Calculated properties

Task: estimate the GGA-PBEsol result for YHf2N3 (space group P-3m1, No. 164) (compare: mixture).
Answer: PBEsol equilibrium volume 12.19 Å³ per atom and energy of formation ΔEf (GGA-PBEsol) -1.909 eV atom⁻¹